Calculated properties

Crystal  Space group  Theory  Remark  Squared Drude plasma frequency (ħω_p)² along a [eV²]  b-axis Drude plasma energy squared [eV²]  cc component of the squared intraband plasma frequency, (ħω_p,cc)² [eV²]
In₄NiCa  Cmcm, no. 63  DFT (PBEsol)  not checked against measurements  35.0  17.9  24.3